gas-phase reaction Si(CH3)3(OCH3) + Si(OCH3)(OSiH3)3 → Si(CH3)3(OSi(OSiH3)3) + CH3OCH3, second reactant: a molecular model of a methoxy group; surface modeled: silica by transition-state theory with Eckart tunneling on r²SCAN-D4//ωB97X-D3(BJ) (remark: not checked against measurements) => log10 k_HPL at 100 °C (k in cm³/molecule/s) -57.8, log10 k_HPL at 200 °C (k in cm³/molecule/s) -49.3, log10 k_HPL at 300 °C (k in cm³/molecule/s) -43.7, log10 k_HPL at 400 °C (k in cm³/molecule/s) -39.7
the gas-phase dissociative electron attachment e⁻ + MnO2Cl → MnOCl⁻ + O by PBE0-D3(BJ)//ωB97X-D3(BJ) (remark: not checked against measurements; a ground state's spin is unsure) => thermodynamic threshold (T = 0 K) 0.71 eV
cubic yttria (Ia-3), silicon interstitial by DFT-r2SCAN => Bader charge of the Si atom in charge state +4 3.29 e, Bader charge of the Si atom in charge state +2 1.81 e, Bader charge of the Si atom in charge state 0 0.52 e, Bader charge of the Si atom in charge state -1 0.04 e, Bader charge of the Si atom in charge state -2 -0.66 e
the aqueous reaction HCl + Nb(O)(OH)2(NHNb(O)(OH)2) → Nb(O)(OH)2(NH2) + Nb(O)Cl(OH)2, undissociated molecules at 1 mol/L in pure water, no explicit solvent by LC-ωPBE-D3(BJ)/SMD//B3LYP-D4 (remark: checked against only a few measurements) => ΔG at 25 °C -85.0 kJ/mol
4H-silicon carbide, boron interstitial, 4H polytype, charge +3, C3v symmetry by PBEsol at r²SCAN's lattice => interatomic distance d_B–C from the defect B, averaged over 4 adjacent C atoms 1.743 angstrom
Al(CH3)I2/Mo(111) adsorption system by detailed balance with unit sticking on optB88-vdW//rev-vdW-DF2 (remark: the same calculation in rev-vdW-DF2 missed its lab check on binding energies) => log₁₀ of the desorption rate coefficient in s⁻¹ at 200 °C -23.0, log₁₀ of the desorption rate coefficient in s⁻¹ at 300 °C -15.8, log₁₀ of the desorption rate coefficient in s⁻¹ at 400 °C -10.8
amorphous phase of In-Ga-Zn-O with 1:1:4 cation stoichiometry, Zn atom (bonded to 5 O; 2.49 Å from the defect) at interstitial H (charge +1; as a hydroxyl; nearest metals In at 2.5 Å, Zn at 2.5 Å, Zn at 2.5 Å, Zn at 2.7 Å and In at 2.8 Å) by LAK on r²SCAN geometries (remark: such values missed their lab check; a learned potential made the glass; includes a lasting rearrangement of the glass) => ⁶⁷Zn C_Q 17.8 MHz
free-standing h-BN monolayer with one B vacancy, the 3 atoms bordering it swapped for O, plus one Ni adatom by r²SCAN+rVV10 (remark: this method missed its lab check; an electronic state is unsure) => relative energy of the permeation transition state (reference: isolated atom) 0.55 eV, formation energy of the pass-through transition state, referenced to bulk Ni 5.40 eV, saddle-point energy for permeation through the sheet, relative to an adatom on the pristine sheet 1.21 eV
wurtzite-type ZnO(10-10), clean surface, reaction Zn* + Ga(CH3)3(g) → [1 Ga in Zn's place, with 1 CH3 adsorbed]* + Zn(CH3)2(g) at a top Zn atom (originally bonded to 3 O), 1.34 nm² cell by HSE06-D3(BJ)//r²SCAN+rVV10 (remark: not checked against measurements) => calculated reaction energy of the conversion reaction -1.07 eV
perovskite SrTiO3:Hf (3 Hf_Ti per 8 f.u.), one quasi-random cell, stress-free by HSE06 on r²SCAN+rVV10 geometries (remark: not checked against measurements) => energy with respect to 0.625 SrTiO3 + 0.375 SrHfO3 in their perovskite phases 67.9 meV per formula unit
Σ3 (111)[1-10] symmetric tilt grain boundary in bcc Ta by RPBE (remark: the same calculation in r2SCAN missed its lab check; a lower structure may exist; may depend on the cell's size) => grain boundary energy 1.240 J m-2
gas-phase reaction MoF6 + C6H5OH → Mo(OC6H5)F5 + HF, second reactant: a molecular model of a phenolic hydroxyl; surface modeled: an oxidised carbon mask, or a resist by PW6B95-D3(BJ)//ωB97X-D3(BJ) (remark: not checked against measurements) => 298 K activation enthalpy for the singlet channel measured from the separated-reactant asymptote 48.4 kJ/mol
clean ruthenium (0001) surface, reaction Ru(chd)(CO)3 → Ru(chd)(CO)3* (between the inhibitors; Ru(chd)(CO)3 = tricarbonyl(1,3-cyclohexadiene)ruthenium) at a full inhibitor layer of bis(dimethylamino)dimethylsilane (bound by SiMe2(NMe2)2 → SiC6H17N2* + ½ H2; 1.9 per nm²), 1.57 nm² cell, gas at 10 Pa by transition-state theory on r²SCAN+rVV10 (remark: not checked against measurements; from a constrained structure, not a true saddle; the inhibitors move aside, over an unknown barrier; the top may be a constrained point on the way into the layer; with estimated vibrations) => log10 of the prefactor of the reaction from the adsorbed state in s⁻¹ at 250 °C 12.1, log10 of the first-order rate constant for reaction of the adsorbed species, in s⁻¹, at 250 °C 2.5
the gas-phase dissociation GaCl2(PH3) → GaCl2 + PH3 by ωB97M-V//ωB97X-D3(BJ) (remark: not checked against measurements) => bond strength (BDE, 0 K) 0.41 eV
tetragonal perovskite PTO, ruthenium interstitial by DFT-r2SCAN => d_NN(Ru–O) at q = +4 1.91 angstrom, d_NN(Ru–O) at q = +1 2.06 angstrom, d_NN(Ru–O) at q = 0 2.06 angstrom
the gas-phase dissociative electron attachment e⁻ + InH(NEt2) → In(NEt2)⁻ + H by ωB97M-V//ωB97X-D3(BJ) (remark: not checked against measurements) => thermodynamic threshold (T = 0 K) 1.01 eV
single Co atom adsorbed on a suspended 2H-WS2 monolayer by DFT-HSE06 (remark: such sites, shapes and spins missed their lab check) => net Bader charge of Co in the 0 charge state 0.45 e, spin magnetic moment per supercell, charge state -1 0.0 μB, minimum Co–S distance for defect charge -1 2.04 angstrom, out-of-plane height of Co above the monolayer's outer atomic plane in the -1 charge state 0.89 angstrom, net Bader charge of Co in the -1 charge state 0.23 e
Si0.5Ge0.5(100)(2×1) surface with one hydrogen atom bonded to each end of every dimer, reacted O3 (split into O (on Si) and O2 (on Ge and Si)), coverage 0.82 per nm² by r²SCAN on r²SCAN+rVV10 geometries (remark: one random arrangement of the alloy; other products may be lower) => vacuum level with the adsorbate relative to that of the adsorbate-free surface 0.23 eV
clean TiN (100) facet, MoO2Cl2 adsorbed on a full inhibitor layer of pivalic acid (bound by tBuCOOH → C5H9O2* + ½ H2; 3.9 per nm²), less one molecule per cell,, 1.78 nm² cell, gas at 10 Pa by transition-state theory on r²SCAN+rVV10 (remark: not checked against measurements; it binds more strongly between the inhibitors; the adsorbed precursor is ionized, so this holds only at about one per cell; with estimated vibrations) => log₁₀ of the equilibrium fractional surface coverage of the undissociated molecule at 400 °C, reactions excluded -7.3
intermediate in the aqueous cleavage of the Si-C bond of SiF3-CH3 (a cluster model of a low-k organosilicate) by two HF, 3 further explicit waters, etchant at 1 mol/L, its parts already together, associative path; at this point: adduct by ωB97M-V/SMD//B3LYP-D4 => bond order (Wiberg) of the Si–C linkage to the departing fragment 0.80, IAO-derived charge of the silicon center 1.94 e, q_IAO(leaving C) -0.94 e
a proton bound to O at the 180° domain wall on (21-30) in wurtzite ZnO, an IDB* with a kink every 2½ cells, whose step moves those kinks, charge +1, one defect per 89 Å² of wall by PBEsol on r²SCAN+rVV10 geometries (remark: not checked against measurements) => pristine-wall migration barrier for the same area of wall 0.482 eV
amorphous InGaZnO4 generated with a cooling rate of 270 K/ps, O atom (bonded to 1 In and 2 Ga; 3.91 Å from the defect) at an O vacancy holding two H (charge +2; as one H on metal and a hydroxyl; the missing O was bonded to 3 Zn; nearest metals Zn at 1.8 Å, Zn at 2.2 Å, Zn at 2.5 Å, Zn at 3.2 Å and In at 3.7 Å) by DFT-r2SCAN (remark: such values missed their lab check; a learned potential made the glass) => electric quadrupole coupling constant C_Q of the O-17 nucleus 4.64 MHz, asymmetry η_Q of the quadrupole coupling tensor 0.49
ZnO (wurtzite), Mg content 8.33% of cation sites, stress-free, one quasi-random Zn44Mg4O48 cell by DFT-HSE06 (remark: not checked against measurements) => static relative permittivity ε_r normal to c at constant strain 7.83, static k value along c at fixed strain 8.78
gaseous EtCHO, name: propanal by r²SCAN-D4//ωB97X-D3(BJ) (remark: this method's mean absolute error is over its lab check's limit) => vertical IP 9.74 eV